Calculated properties

1T-VTe2 (P-3m1) by PBE+D3(BJ) => unit cell dimension a 3.570 Å, c-axis length 6.332 Å, ρ 7.273 g/cm3, mean nearest-neighbour distance 2.673 Å, average spacing between neighboring layers 6.332 Å; vs measured: a = 3.689, c = 6.405 Å (CdI2 type)
monoclinic ordered Sn₀.₂Si₀.₈ (Cm) by PBEsol => unit cell dimension a 6.912 Å, cell length b 4.002 Å, c-axis length 16.54 Å
rhombohedral PbCdSSe (112̄0) surface (R3m), d_slab = 4.1 Å by HSE06@PBE => electron affinity 3.03 eV
Co3Ni (P4/mmm), (110) surface, 3.4 Å film by PBEsol => surface energy per unit area 2.79 J/m2
rhombohedral Ga₃Mg₃K₂ (R3m), neutral Mg vacancy (next to 4 Ga and 4 K), 32-atom cell, μ_i = μ_i(pure element) by PBEsol => defect formation energy -1.07 eV
4H-GeC (P63mc), under -2% of biaxial strain in the (0001) plane by GFN1-xTB (tight binding) => calculated maximum gap around the Fermi energy 3.188 eV, calculated highest occupied to lowest unoccupied eigenvalue gap 3.188 eV
orthorhombic CoW₂B₂ (100) surface (Immm), d_slab = 9.5 Å by PBEsol => surface energy per unit area 4.23 J/m2
corundum-type In2O3 (R-3c), (0001) surface, 7.4 Å film by PBE+D3(BJ) => electron affinity 5.22 eV; vs measured: In2O3 (Ia-3): electron affinity = 4.3 eV
rock-salt NaCl (Fm-3m), (110) surface, 11.9 Å film by HSE06@PBE => ionization potential 7.30 eV; vs measured: NaCl (Fm-3m): ionisation energy = 8.54 eV (photoelectric threshold)
Ag3Au, (111) film, about 9 Å thick, with Sb for the outermost Au by PBEsol (remark: doubtful) => DOS near E_F (about ±0.2 eV) 0.502 states/eV per atom
Ta2PdS6 (C2/m), neutral Pd-on-S antisite (site 3 of 3), 27-atom cell by r2SCAN+rVV10 => DOS near E_F (about ±0.4 eV) 0.106 states/eV per atom
monoclinic PtSnS₂Se₂ (P2/m), free-standing 2D crystal, layer number N = 1 by PBE+D3(BJ) => cleaving energy 0.43 J/m2